{"compound": "intermediate minimum on the potential energy surface for the gas-phase ligand exchange WHF5 + BH3 → WH2F4 + BH2F", "system": "singlet state, after bond formation but before bond cleavage", "method": "PBE0-D3(BJ)//ωB97X-D3(BJ)", "remark": "not checked against measurements", "enthalpy change from the free reactants at 298 K [kJ mol⁻¹]": -113.2}
{"compound": "RuCp2 adsorbed on diamond(111), with one H on each top C atom", "system": "molecularly adsorbed at 1.14 per nm²", "method": "ωB97M-V//r²SCAN+rVV10", "remark": "not checked against measurements", "adsorption energy E_ads (negative = exothermic) [eV]": -0.59}